Computed values

Q: What does RPBE give for HCl adsorbed on bare IrO2(110) (coverage 0.83 per nm², reacted: split into Cl (on Ir) and H (on O), 1 Cl-H bond opened) (remark: the thin slab distorts)?
A: The shortest Cl-Ir bond length between adsorbate and surface is 2.33 Å.